DFT results

[rev-vdW-DF2] SiHCl2/Rh(211) adsorption system (remark: this method missed its lab check; some starts fell apart, so it may be short-lived): ΔE_form with HCl, SiH4 and H2 gases as the energy reference = -3.66 eV
[r2SCAN+rVV10] pseudomorphic Rh/Cu(100), 3-layer film: E_vac − E_F = 5.15 eV, shortest bond from the contact layer to a substrate Cu atom = 2.64 Å, net Bader charge per atom of the first layer = -0.09 e, top-layer spin magnetic moment per atom (Hirshfeld, absolute value) = 0.00 μB, d-band center of the top layer relative to the Fermi level = -2.04 eV